compound & space group & method & remark & energy of mixing from Cs3AuC4N4 and Rb3AuC4N4 in the R3c structure [meV/atom] \\
\hline
triclinic ordered Cs$_{0.5}$Rb$_{2.5}$AuC$_{4}$N$_{4}$ & P1, No. 1 & HSE & doubtful: the cell and its end members may not have kept one structure & 1.156 \\